r²SCAN on HSE06 geometries run on bixbyite In₂O₃ [Ia3̄, no. 206], Zn_In defect, charge +1, spin 1, on the In site with 6 O at a mean 2.19 Å, about C2 symmetry, nucleus: In with 6 O at 2.11 to 2.25 Å, 4.36 Å from the atom with the most spin, mean of 2 alike (remark: a lower, rearranged state exists) finished: NQCC of ¹¹⁵In = -135 MHz, spin-up minus spin-down electron count in the atom's Voronoi cell = 0.000 electrons
DFT (r2SCAN) run on Pca2_1 HfO₂:Mo with 12.5% Mo and 6.25% charge-compensating vacancies, both on the cation sublattice, 0 GPa, Hf₂₆Mo₄O₆₄ quasirandom supercell, single configuration (remark: the cell is held, and may deform if free) finished: mean strain-clamped static permittivity, electronic plus ionic = 28.5, clamped static relative permittivity along a (long axis) = 21.4, ε22^S (static) = 27.9, static dielectric constant along the polar c axis at fixed strain = 36.2
ωB97M-V/C-PCM//B3LYP-D4 run on the aqueous cleavage of the Ge-O bond of Ge(OH)3-OGe(OH)3 (a cluster model of GeO2) by acetic acid, 3 further explicit waters, etchant at 1 mol/L, associative path (remark: this method missed its lab check) finished: Δ‡G at 25 °C (greatest increase from the reactants or any preceding local minimum) = 59.1 kJ mol⁻¹, log10 of the per-bond transition state theory rate in s⁻¹ at 25 °C in 1 M etchant = 2.4
scalar-relativistic MP2 run on free pair of neutral lithium and germanium atoms, lowest-energy state found, zero impact parameter, as a function of c.m. collision energy (remark: not checked against measurements) finished: closest-approach distance at 1000 eV = 0.2717 Å, closest-approach distance at 3000 eV = 0.1616 Å
r²SCAN + spin-orbit coupling run on NbTe₄ [P4/mcc, no. 124], r2SCAN-relaxed structure (remark: without dispersion, so weakly bound layers or chains may lie too far apart) finished: Fermi velocity averaged over the Fermi surface = 4.49 ×10⁵ m/s
RPBE//r²SCAN+rVV10 run on bare C54-TiSi2(001), reaction Ru(cymene)(chd) → Ru(cymene)* + chd* (with further changes of bonds; Ru(cymene)(chd) = (1,3-cyclohexadiene)(p-cymene)ruthenium), 1.57 nm² cell (remark: r2SCAN+rVV10 missed its lab check on barriers; a higher saddle may lie on the way; the slab has a lower form) finished: ΔE‡ relative to the separated reactants = -0.24 eV
harmonic transition-state theory on optB88-vdW//rev-vdW-DF2 run on cleavage of hydrogen from surface-bound SiHF₃, with SiF₃ and H both staying adsorbed, on TaSi₂(101̄2) terminated by silicon (remark: the same calculation in rev-vdW-DF2 missed its lab check on barriers; no saddle, as the path falls straight to the products) finished: log₁₀ of the forward rate constant kf (s⁻¹) at 200 °C = 11.1, log₁₀ of the forward rate constant kf (s⁻¹) at 300 °C = 11.2, log₁₀ of the forward rate constant kf (s⁻¹) at 400 °C = 11.3, log10 of the reverse rate constant in s⁻¹ at 300 °C, per site at unit coverages = 6.9, log10 of the probability of reaction per surface impingement from the gas at 300 °C = -1.5
ωB97M-V//ωB97X-D3(BJ) run on gas-phase dissociation GaMe3(SMe2) → GaMe3 + Me2S (remark: not checked against measurements) finished: bond strength (BDE, 0 K) = 0.54 eV
ωB97M-V/SMD//B3LYP-D4 run on Si–Si bond cleavage in the silicon cluster model Si(OH)₃-SiH₃ by HF₂⁻ in the presence of NH₄⁺ in aqueous solution, associative reaction path, 1 M etchant as a preformed complex, 3 added explicit waters (remark: this method missed its lab check) finished: relative Gibbs energy of the pre-reactive complex (25 °C, separated reactants as zero) = 12.3 kJ mol⁻¹, activation free energy from the separated reactants to the first transition state (Si–F bond formation) at 25 °C = 42.4 kJ mol⁻¹, ΔG(INT1, adduct) at 25 °C relative to separated reactants = 30.2 kJ mol⁻¹, Gibbs free energy of TS2 (Si–Si bond cleavage) relative to the separated reactants at 25 °C = 61.2 kJ mol⁻¹, Gibbs energy of the 2nd intermediate with respect to the infinitely separated reactants at 25 °C (bond ruptured, new group attached to the centre) = 43.1 kJ mol⁻¹, ΔG(25 °C) for separated reactants → TS3 (H transfer accompanying Si–F formation) = 73.9 kJ mol⁻¹
harmonic transition-state theory on rev-vdW-DF2 run on elementary step CH₂CO* + * → CH₂* + CO* on Ru(101̄1) (remark: this method missed its lab check on barriers; the saddle is mainly another motion than the bond's breaking) finished: log₁₀ of the forward rate constant kf (s⁻¹) at 200 °C = 5.0, log₁₀ of the forward rate constant kf (s⁻¹) at 300 °C = 6.6, log₁₀ of the forward rate constant kf (s⁻¹) at 400 °C = 7.7, log10 of the reverse rate constant in s⁻¹ at 300 °C, per site at unit coverages = -0.3, log10 of the probability of reaction per surface impingement from the gas at 300 °C = 0.0
ωB97M-V//PBE0-D3(BJ) run on the gas-phase reaction GeMe3Br → GeMe2Br + Me finished: bond-breaking enthalpy at 298 K = 331.9 kJ mol⁻¹, Gibbs free energy of reaction at 298 K and 1 bar = 281 kJ mol⁻¹, Gibbs free energy of reaction at 500 K and 1 bar = 246 kJ mol⁻¹, Gibbs free energy of reaction at 700 K and 1 bar = 211 kJ mol⁻¹
DFT (LDA) run on orthorhombic Pca2₁ ZrO₂, (001) film, equibiaxial strain +3% (tensile positive) (remark: not checked against measurements) finished: unit-cell parameter a = 5.370 Å, b-axis lattice constant = 5.167 Å, c-axis length = 4.936 Å